Q: What does transition-state theory on rev-vdW-DF2//r²SCAN+rVV10 give for the ligand transfer F* + SOCl2 → Cl* + SOFCl, which hands Cl to a top Si atom (originally bonded to 3 O and 1 F) on α-cristobalite SiO2(101) with 4.9 F atoms per nm² (simulation cell with a 1.63 nm² cross-section parallel to the surface) (remark: r2SCAN+rVV10 missed its lab check on barriers)?
A: The log10(rate/s⁻¹) per free site, from the gas at 1 Torr and 150 °C is -23.1, the log10(rate/s⁻¹) per free site, from the gas at 1 Torr and 250 °C is -18.5, the log10(rate/s⁻¹) per free site, from the gas at 1 Torr and 350 °C is -15.3, the log10(k/s⁻¹) from the adsorbed state at 150 °C is -14.6, the log10(k/s⁻¹) from the adsorbed state at 250 °C is -9.5 and the log10(k/s⁻¹) from the adsorbed state at 350 °C is -6.1.

Task: estimate the transition-state theory on RPBE//r²SCAN+rVV10 result for the reaction SiH2Cl2(g) + Cl* → H* + SiHCl3(g) (exchange with a surface group; the two bonds swap partners) at a surface Ge atom on Cl-covered Ge(111) (1.25 nm² cell) (remark: not checked against measurements).
Answer: log10(rate/s⁻¹) per free site from the gas at 1 Torr, 300 °C -21.5, log10(rate/s⁻¹) per free site from the gas at 1 Torr, 400 °C -18.2 and log10(rate/s⁻¹) per free site from the gas at 1 Torr, 500 °C -15.6

Task: estimate the transition-state theory on RPBE//r²SCAN+rVV10 result for the etch step CH3Cl(g) → CH3 (on 1 O) + Cl (on 1 Hf) (CH3Cl breaking its C-Cl bond) on bare amorphous HfO2 (1.19 nm² cell) (remark: not checked against measurements; one patch of a glass that a learned potential made).
Answer: log10(rate/s⁻¹) per free site, from the gas at 1 Torr and 250 °C -10.8, log10(rate/s⁻¹) per free site, from the gas at 1 Torr and 600 °C -5.7, log10(k/s⁻¹) from the adsorbed state at 25 °C -13.3, log10(k/s⁻¹) from the adsorbed state at 250 °C -2.3 and log10(k/s⁻¹) from the adsorbed state at 600 °C 3.6

Task: estimate the transition-state theory on r²SCAN+rVV10 result for the etch step (*Si)3Si• + SF4(g) → (*Si)3SiF + SF3(g) (the dangling bond taking F from SF4) on Si(111), with one H on each top Si atom (1.15 nm² cell) (remark: this method missed its lab check on barriers; semilocal DFT tends to lower or remove radicals' barriers).
Answer: log10(r/s⁻¹) for barrier crossing per vacant site from the gas at 1 Torr and 25 °C 3.2, log10(r/s⁻¹) for barrier crossing per vacant site from the gas at 1 Torr and 250 °C 2.6, log10(r/s⁻¹) for barrier crossing per vacant site from the gas at 1 Torr and 600 °C 2.5, log10(k/s⁻¹) for barrier crossing from the adsorbed state at 25 °C 5.3, log10(k/s⁻¹) for barrier crossing from the adsorbed state at 250 °C 8.7 and log10(k/s⁻¹) for barrier crossing from the adsorbed state at 600 °C 10.5

Q: What does transition-state theory on ωB97M-V//r²SCAN+rVV10 give for the ligand transfer F* + GeCl4 → Cl* + GeFCl3, which hands Cl to a top Ga atom (originally bonded to 3 F and 2 O) on fluorinated β-Ga2O3(010), θ(F) = 11.6 nm⁻² (simulation cell with a 1.37 nm² cross-section parallel to the surface) (remark: r2SCAN+rVV10 missed its lab check on barriers; the products lie above the transition state; the surface is metastable, as it has a lower form)?
A: The log10(rate/s⁻¹) per free site, from the gas at 1 Torr and 150 °C is 2.6, the log10(rate/s⁻¹) per free site, from the gas at 1 Torr and 250 °C is 2.2, the log10(rate/s⁻¹) per free site, from the gas at 1 Torr and 350 °C is 1.9, the log10(k/s⁻¹) from the adsorbed state at 150 °C is 6.2, the log10(k/s⁻¹) from the adsorbed state at 250 °C is 7.4 and the log10(k/s⁻¹) from the adsorbed state at 350 °C is 8.2.

Task: estimate the transition-state theory on RPBE//r²SCAN+rVV10 result for the reaction SiCl2(g) + H* → SiHCl2* (insertion in a surface bond) at a surface Si atom on hydrogen-covered 4H-SiC(11-20) (cell cross-section 1.07 nm² parallel to the surface) (remark: not checked against measurements).
Answer: log10(rate/s⁻¹) per free site from the gas at 1 Torr, 1100 °C -2.8, log10(rate/s⁻¹) per free site from the gas at 1 Torr, 1350 °C -2.1 and log10(rate/s⁻¹) per free site from the gas at 1 Torr, 1600 °C -1.5

Q: What does transition-state theory on HSE06-D3(BJ)//r²SCAN+rVV10 with a ωB97M-V cluster correction give for the reaction SiH2Cl2(g) → SiH2Cl* + Cl* (dissociative adsorption; SiH2Cl goes to the Ge atom and Cl to the Si atom) at two bonded surface atoms (bare Si and bare Ge) on otherwise hydrogen-covered silicon (110) surface (cell cross-section 1.25 nm² parallel to the surface) (remark: r2SCAN+rVV10 missed its lab check on barriers)?
A: The log10(rate/s⁻¹) per free site from the gas at 1 Torr, 400 °C is 2.1, the log10(rate/s⁻¹) per free site from the gas at 1 Torr, 600 °C is 1.9, the log10(rate/s⁻¹) per free site from the gas at 1 Torr, 800 °C is 1.8, the log10(rate/s⁻¹) per free site from the gas at 1 Torr, 1000 °C is 1.7, the log10(k/s⁻¹) from the adsorbed state at 400 °C is 9.8 and the log10(k/s⁻¹) from the adsorbed state at 600 °C is 10.2.

Q: What does transition-state theory on HSE06-D3(BJ)//r²SCAN+rVV10 give for the reaction N-HfCl3* + NH3 → N-HfCl2(NH2)* + HCl (co-reactant's ligand exchange; following N-H* + HfCl4 → N-HfCl3* + HCl; the grafted Hf is bonded to one N and three NH2 of the surface) on β-phase Si3N4(0001) with surface group densities of 6.0 nm⁻² (NH2) and 6.0 nm⁻² (NH) (cell cross-section 1.50 nm² parallel to the surface) (remark: r2SCAN+rVV10 missed its lab check on barriers; the products lie above the transition state)?
A: The log10(rate/s⁻¹) per free site from the gas at 1 Torr, 100 °C is -11.5, the log10(rate/s⁻¹) per free site from the gas at 1 Torr, 200 °C is -8.6, the log10(rate/s⁻¹) per free site from the gas at 1 Torr, 300 °C is -6.8, the log10(rate/s⁻¹) per free site from the gas at 1 Torr, 400 °C is -5.4, the log10(k/s⁻¹) from the adsorbed state at 100 °C is -8.6 and the log10(k/s⁻¹) from the adsorbed state at 200 °C is -4.3.

Task: estimate the transition-state theory on r²SCAN+rVV10 result for the reaction Ga(CH3)3(g) + NH2* → NH(Ga(CH3)2)* + CH4(g) (exchange with a surface group; the two bonds swap partners) at a surface Ga atom on otherwise hydrogen-covered GaN(0001) surface (three out of four top-layer atoms carry H, as does an Ga next to the site, 1.05 nm² simulation cell) (remark: not checked against measurements; other bonds change too; the surface rearranged as it relaxed).
Answer: log10(rate/s⁻¹) per free site from the gas at 1 Torr, 700 °C -1.0, log10(rate/s⁻¹) per free site from the gas at 1 Torr, 900 °C -0.8 and log10(rate/s⁻¹) per free site from the gas at 1 Torr, 1100 °C -0.5

Task: estimate the transition-state theory on HSE06-D3(BJ)//r²SCAN+rVV10 result for the reaction AsH3(g) → AsH2* + H* (dissociative adsorption; AsH2 goes to the Ga atom and H to the P atom) at the two atoms of one dimer (bare Ga and bare P) on pristine mixed-dimer-terminated GaP(001)-2×4 (cell cross-section 2.36 nm² parallel to the surface) (remark: r2SCAN+rVV10 missed its lab check on barriers).
Answer: log10(rate/s⁻¹) per free site from the gas at 1 Torr, 400 °C 1.2, log10(rate/s⁻¹) per free site from the gas at 1 Torr, 550 °C 1.6, log10(rate/s⁻¹) per free site from the gas at 1 Torr, 700 °C 1.8, log10(k/s⁻¹) from the adsorbed state at 400 °C 6.8, log10(k/s⁻¹) from the adsorbed state at 550 °C 7.9 and log10(k/s⁻¹) from the adsorbed state at 700 °C 8.6

Task: estimate the transition-state theory on r²SCAN+rVV10 result for the reaction GaCH3(g) + H* → GaH(CH3)* (insertion in a surface bond) at a surface P atom on H-covered InP(001)-2×2 (one H on each dimer, 1.39 nm² cell) (remark: not checked against measurements).
Answer: log10(rate/s⁻¹) per free site from the gas at 1 Torr, 700 °C 4.6, log10(k/s⁻¹) from the adsorbed state at 400 °C 10.4, log10(k/s⁻¹) from the adsorbed state at 550 °C 10.8 and log10(k/s⁻¹) from the adsorbed state at 700 °C 11.1

Task: estimate the transition-state theory on RPBE//r²SCAN+rVV10 result for the reaction N-AlMe2* + N → N-AlMe(CH2)* + NH (hydrogen abstraction by a radical; following N-H* + AlMe3 → N-AlMe2* + CH4; the grafted Al is bonded to one N and one NH2 of the surface) on (NH2 + H)/AlN(10-10) at a coverage of one NH2 on each surface Al and one H on each surface N (calculated in a cell of 0.93 square nanometers) (remark: not checked against measurements).
Answer: log10(r/s⁻¹) per free site from the gas at 1 Torr and 100 °C -1.5, log10(r/s⁻¹) per free site from the gas at 1 Torr and 200 °C -0.1, log10(r/s⁻¹) per free site from the gas at 1 Torr and 300 °C 0.8 and log10(r/s⁻¹) per free site from the gas at 1 Torr and 400 °C 1.5

Q: What does transition-state theory on HSE06-D3(BJ)//r²SCAN+rVV10 give for the reaction PH3(g) → PH2* + H* (dissociative adsorption; PH2 goes to the Si atom and H to the As atom) at the two atoms of one dimer (bare Si and bare As) on clean Si(001)-2×1 (2.36 nm² cell) (remark: r2SCAN+rVV10 missed its lab check on barriers; a higher saddle may lie on the way; its electronic state is in doubt)?
A: The log10(rate/s⁻¹) per free site from the gas at 1 Torr, 400 °C is 2.0, the log10(rate/s⁻¹) per free site from the gas at 1 Torr, 600 °C is 2.2, the log10(rate/s⁻¹) per free site from the gas at 1 Torr, 800 °C is 2.3 and the log10(rate/s⁻¹) per free site from the gas at 1 Torr, 1000 °C is 2.4.

Q: What does transition-state theory on r²SCAN+rVV10 give for the etch step (*NH)2(*O)SiF + HF(g) → (*NH)2SiF2 + *OH (HF breaking the Si-O back bond) on amorphous Si2N2O with NH2, OH and NH surface densities of 1.7, 3.4 and 3.4 nm⁻², respectively (Si site with initial bond lengths Si–F 1.59 Å, Si–O 1.64 Å, Si–N 1.69 and 1.71 Å, 1.64 Å bond cleaved, 1.18 nm² cell) (remark: this method missed its lab check on barriers; its edge-sharing tetrahedra may be unusually reactive; one patch of a glass that a learned potential made; one site of one small amorphous model; the surface is metastable, as it has a lower form)?
A: The log10(r/s⁻¹) for barrier crossing per vacant site from the gas at 1 Torr and 25 °C is -12.1, the log10(r/s⁻¹) for barrier crossing per vacant site from the gas at 1 Torr and 250 °C is -5.8, the log10(r/s⁻¹) for barrier crossing per vacant site from the gas at 1 Torr and 600 °C is -2.4, the log10(k/s⁻¹) for barrier crossing from the adsorbed state at 25 °C is -9.8, the log10(k/s⁻¹) for barrier crossing from the adsorbed state at 250 °C is -0.4 and the log10(k/s⁻¹) for barrier crossing from the adsorbed state at 600 °C is 4.5.

Task: estimate the transition-state theory on rev-vdW-DF2//r²SCAN+rVV10 result for the ligand transfer F* + CCl4 → Cl* + CFCl3, which hands Cl to a top Al atom (originally bonded to 6 F) on α-AlF3(01-12) at the hexacoordinated surface site (simulation cell with a 1.92 nm² cross-section parallel to the surface) (remark: r2SCAN+rVV10 missed its lab check on barriers; a higher saddle may lie on the way; the barrier may be largely the molecule's release from another site; the saddle may be that of another motion).
Answer: log10(rate/s⁻¹) per free site, from the gas at 1 Torr and 150 °C -2.0, log10(rate/s⁻¹) per free site, from the gas at 1 Torr and 250 °C -1.3, log10(rate/s⁻¹) per free site, from the gas at 1 Torr and 350 °C -0.8, log10(k/s⁻¹) from the adsorbed state at 150 °C 4.1, log10(k/s⁻¹) from the adsorbed state at 250 °C 5.7 and log10(k/s⁻¹) from the adsorbed state at 350 °C 6.9

Q: What does transition-state theory on r²SCAN+rVV10 give for the reaction PH3(g) + H* → PH2* + H2(g) (exchange with a surface group; the two bonds swap partners) at a surface Si atom on hydrogen-covered silicon (001)-2×1 surface with a single subsurface phosphorus atom immediately under the reacting site (cell cross-section 2.36 nm² parallel to the surface) (remark: not checked against measurements)?
A: The log10(rate/s⁻¹) per free site from the gas at 1 Torr, 400 °C is -9.3, the log10(rate/s⁻¹) per free site from the gas at 1 Torr, 600 °C is -6.2, the log10(rate/s⁻¹) per free site from the gas at 1 Torr, 800 °C is -4.3 and the log10(rate/s⁻¹) per free site from the gas at 1 Torr, 1000 °C is -2.9.

Q: What does transition-state theory on RPBE//r²SCAN+rVV10 give for the etch step Br2(g) → Br (on 1 Mg) + Br (on 1 O) (Br2 breaking its Br-Br bond) on bare MgO(100) (1.41 nm² cell) (remark: not checked against measurements)?
A: The log10(r/s⁻¹) for barrier crossing per vacant site from the gas at 1 Torr and 250 °C is -6.6, the log10(r/s⁻¹) for barrier crossing per vacant site from the gas at 1 Torr and 600 °C is -2.9, the log10(k/s⁻¹) for barrier crossing from the adsorbed state at 25 °C is -8.9, the log10(k/s⁻¹) for barrier crossing from the adsorbed state at 250 °C is 0.4 and the log10(k/s⁻¹) for barrier crossing from the adsorbed state at 600 °C is 5.4.

Q: What does transition-state theory on ωB97M-V//r²SCAN+rVV10 give for the reaction O-W(NtBu)2(NMe2)* + H2O → O-W(NtBu)2(OH)* + HNMe2 (co-reactant's ligand exchange; following O-H* + W(NtBu)2(NMe2)2 → O-W(NtBu)2(NMe2)* + HNMe2; the grafted W is bonded to one O and one OH of the surface) on amorphous InGaZnO4 with 6.9 OH/nm² (cell cross-section 1.16 nm² parallel to the surface) (remark: r2SCAN+rVV10 missed its lab check on barriers; a higher saddle may lie on the way; one patch of a glass that a learned potential made)?
A: The log10(rate/s⁻¹) per free site from the gas at 1 Torr, 200 °C is -1.6, the log10(rate/s⁻¹) per free site from the gas at 1 Torr, 300 °C is -1.1, the log10(rate/s⁻¹) per free site from the gas at 1 Torr, 400 °C is -0.7, the log10(k/s⁻¹) from the adsorbed state at 100 °C is -2.9, the log10(k/s⁻¹) from the adsorbed state at 200 °C is 0.3 and the log10(k/s⁻¹) from the adsorbed state at 300 °C is 2.4.

Q: What does transition-state theory on r²SCAN+rVV10 give for the ligand transfer F* + HCl → Cl* + HF, which hands Cl to a top Al atom (originally bonded to 3 O and 3 F) on fluorinated α-Al2O3(0001), θ(F) = 15.3 nm⁻² (simulation cell with a 1.37 nm² cross-section parallel to the surface) (remark: this method missed its lab check on barriers; a lower path may exist)?
A: The log10(rate/s⁻¹) per free site, from the gas at 1 Torr and 150 °C is -36.1, the log10(rate/s⁻¹) per free site, from the gas at 1 Torr and 250 °C is -28.7, the log10(rate/s⁻¹) per free site, from the gas at 1 Torr and 350 °C is -23.7 and the log10(k/s⁻¹) from the adsorbed state at 150 °C is -28.9.

Task: estimate the transition-state theory on HSE06-D3(BJ)//r²SCAN+rVV10 result for the etch step HBr(g) → Br (on 1 Mo) + H (on 2 Mo) (HBr splitting its H-Br bond, starting over Mo and S) on monolayer MoS2, with one top S in 16 missing (simulation cell with a 1.40 nm² cross-section parallel to the surface) (remark: not checked against measurements).
Answer: log10(rate/s⁻¹) per free site, from the gas at 1 Torr and 25 °C 0.3, log10(rate/s⁻¹) per free site, from the gas at 1 Torr and 250 °C 1.6, log10(rate/s⁻¹) per free site, from the gas at 1 Torr and 600 °C 2.4, log10(k/s⁻¹) from the adsorbed state at 25 °C 3.4, log10(k/s⁻¹) from the adsorbed state at 250 °C 7.3 and log10(k/s⁻¹) from the adsorbed state at 600 °C 9.4